{"formula": "SnYNa", "sg": "P4/nmm", "xc": "r2SCAN", "relative energy of the half-Heusler phase [meV atom⁻¹]": 97}
{"formula": "ordered AlGe₀.₇₅Si₀.₂₅Se", "sg": "Pm", "xc": "r2SCAN+rVV10", "density ρ [g/cc]": 3.86, "E_compound − E_competing phases [meV atom⁻¹]": 13, "cohesive energy per atom [eV per atom]": 4.14}